Density, by material and method

### CaFe2O4-type BaDy2S4
| source | value | notes |
|---|---|---|
| r²SCAN+rVV10 | 5.52 g/cm³ | calculated |
| hybrid DFT (HSE06) | 5.46 g/cm³ | calculated |
| expt. | 5.48 g/cm³ | CaFe2O4 type, X-ray density |
| expt. | 5.46 g/cm³ | CaFe2O4 type, pycnometry |

### iseite (Mn2Mo3O8)
| source | value | notes |
|---|---|---|
| hybrid DFT (HSE06) | 5.89 g/cm³ | calculated |
| r²SCAN+U | 5.82 g/cm³ | calculated |
| DFT (r2SCAN) | 5.9 g/cm³ | calculated |
| r²SCANh | 5.91 g/cm³ | calculated |
| expt. | 5.85 g/cm³ | X-ray lattice constants |
| expt. | 5.75 g/cm³ | pycnometry |

### wurtzite CdS (P63mc)
| source | value | notes |
|---|---|---|
| DFT (r2SCAN) | 4.72 g/cm³ | calculated |
| DFT (LDA) | 4.985 g/cm³ | calculated |
| DFT-PBE | 4.594 g/cm³ | calculated |
| hybrid DFT (HSE06) | 4.7 g/cm³ | calculated |
| DFT-PBEsol | 4.833 g/cm³ | calculated |
| expt. | 4.8 g/cm³ | greenockite, specific gravity of mineral |
| expt. | 4.9 g/cm³ | greenockite, 298 K |

### HoAgSe2 (I41md)
| source | value | notes |
|---|---|---|
| DFT (r2SCAN) | 7.32 g/cm³ | calculated |
| expt. | 7.42 g/cm³ | tetragonal, AgYbS2 type, X-ray |

### scheelite-type NaReO4
| source | value | notes |
|---|---|---|
| HSEsol | 5.53 g/cm³ | calculated |
| DFT (r2SCAN) | 5.49 g/cm³ | calculated |
| DFT-PBEsol | 5.424 g/cm³ | calculated |
| hybrid DFT (HSE06) | 5.22 g/cm³ | calculated |
| DFT-PBE | 5.043 g/cm³ | calculated |
| expt. | 5.39 g/cm³ | - |
| expt. | 5.24 g/cm³ | - |

### WCl4 (C2/m)
| source | value | notes |
|---|---|---|
| rev-vdW-DF2 | 4.68 g/cm³ | calculated |
| DFT (r2SCAN) | 4.36 g/cm³ | calculated |
| r²SCAN+D3(BJ) | 4.687 g/cm³ | calculated |
| HSEsol | 4.3 g/cm³ | calculated |
| r²SCAN+rVV10 | 4.71 g/cm³ | calculated |
| expt. | 4.624 g/cm³ | 298 K |
| expt. | 4.62 g/cm³ | 288 to 298 K |
| expt. | 4.6 g/cm³ | - |

### nissonite (Cu2Mg2(PO4)2(OH)2·5H2O)
| source | value | notes |
|---|---|---|
| r²SCAN+U+rVV10 | 2.85 g/cm³ | calculated |
| r²SCAN+rVV10 | 2.85 g/cm³ | calculated |
| expt. | 2.73 g/cm³ | nissonite |

### Al(OH)3 (P1)
| source | value | notes |
|---|---|---|
| r²SCAN+D4 | 2.51 g/cm³ | calculated |
| r²SCAN+rVV10 | 2.52 g/cm³ | calculated |
| expt. | 2.42 g/cm³ | nordstrandite |

### CoSe (P63/mmc)
| source | value | notes |
|---|---|---|
| DFT-PBEsol | 8.218 g/cm³ | calculated |
| DFT (LDA) | 8.46 g/cm³ | calculated |
| DFT (r2SCAN) | 7.958 g/cm³ | calculated |
| DFT-PBE | 7.821 g/cm³ | calculated |
| expt. | 7.65 g/cm³ | NiAs type |

### monoclinic Na3ScF6
| source | value | notes |
|---|---|---|
| hybrid DFT (HSE06) | 2.847 g/cm³ | calculated |
| r²SCAN+rVV10 | 2.99 g/cm³ | calculated |
| DFT-PBE | 2.75 g/cm³ | calculated |
| DFT (r2SCAN) | 2.94 g/cm³ | calculated |
| DFT-PBEsol | 2.887 g/cm³ | calculated |
| expt. | 2.87 g/cm³ | β, X-ray density, X-ray diffraction |

### hydromagnesite (Mg5(CO3)4(OH)2·4H2O)
| source | value | notes |
|---|---|---|
| r²SCAN+rVV10 | 2.3 g/cm³ | calculated |
| expt. | 2.253 g/cm³ | hydromagnesite |
| expt. | 2.236 g/cm³ | hydromagnesite |
| expt. | 2.25 g/cm³ | hydromagnesite, calculated from X-ray cell |
| expt. | 2.3 g/cm³ | - |

### spinel ZnCr2S4
| source | value | notes |
|---|---|---|
| DFT-PBEsol | 4.099 g/cm³ | calculated |
| DFT (r2SCAN) | 3.95 g/cm³ | calculated |
| r²SCAN+rVV10 | 3.99 g/cm³ | calculated |
| DFT-PBE | 3.913 g/cm³ | calculated |
| expt. | 4.04 g/cm³ | kalininite |

### beta-GdH2
| source | value | notes |
|---|---|---|
| DFT (r2SCAN) | 7.16 g/cm³ | calculated |
| DFT-PBE | 7.11 g/cm³ | calculated |
| expt. | 7.08 g/cm³ | - |

### CdI2-type TiBr2
| source | value | notes |
|---|---|---|
| HSE06+D3 | 4.55 g/cm³ | calculated |
| rev-vdW-DF2 | 4.71 g/cm³ | calculated |
| expt. | 4.66 g/cm³ | CdI2 type, X-ray diffraction |

### montroseite VO(OH)
| source | value | notes |
|---|---|---|
| r²SCAN+rVV10 | 4.05 g/cm³ | calculated |
| r²SCAN+U | 3.96 g/cm³ | calculated |
| r²SCAN+U+rVV10 | 4.01 g/cm³ | calculated |
| DFT (r2SCAN) | 3.99 g/cm³ | calculated |
| expt. | 4 g/cm³ | montroseite |

### LaMg2Ni9 (R-3m)
| source | value | notes |
|---|---|---|
| DFT (r2SCAN) | 7.39 g/cm³ | calculated |
| DFT-PBEsol | 7.52 g/cm³ | calculated |
| expt. | 7.11 g/cm³ | - |